First-principles data

When Mg2Sn2SiGeO10 (space group Cm) is calculated with SevenNet-0 (machine-learned potential), the largest normal-mode wavenumber at the simulation cell's Brillouin-zone center is 797.8 1/cm.
When orthorhombic Pt3ZnS6 (space group Cmmm, orthorhombic) is calculated with SevenNet-0 (machine-learned potential), the largest normal-mode wavenumber at the simulation cell's Brillouin-zone center is 471.0 1/cm.
We ran r2SCAN+D3(BJ) on triclinic ordered Al0.75In0.25Se (space group P1, triclinic) and found that its largest normal-mode wavenumber at the simulation cell's Brillouin-zone center is 431.9 1/cm.
When an atomically thin sheet of InS (indium monosulfide) is calculated with r2SCAN meta-GGA, the largest normal-mode wavenumber at the simulation cell's Brillouin-zone center is 319.5 1/cm.
We ran MACE-MPA-0+D3(BJ) (machine-learned potential) on trigonal AlIn5N6 (space group P31m, trigonal) and found that its largest normal-mode wavenumber at the simulation cell's Brillouin-zone center is 646.8 1/cm and its alloy formation enthalpy from the P63mc parent compounds AlN and InN is 14.20 meV per atom.
When zinc blende indium nitride is calculated with PET-OMat-S (machine-learned potential), the largest normal-mode wavenumber at the simulation cell's Brillouin-zone center is 540.4 1/cm.
We ran DFT (PBE) on KNaTe (space group F-43m) and found that its largest normal-mode wavenumber at the simulation cell's Brillouin-zone center is 160.4 1/cm and its alloy formation enthalpy from the Fm-3m parent compounds K2Te and Na2Te is 40.78 meV per atom.
When an atomically thin sheet of Al2BN3 is calculated with revPBE+D3(BJ), the largest normal-mode wavenumber at the simulation cell's Brillouin-zone center is 1126 1/cm.